First-principles data

r²SCAN+D3(BJ) predicts that AgC2Se2O6F6 (P-1) has a D(E) averaged from about 0.4 eV below to about 0.4 eV above EF of 0.156 states/eV per atom.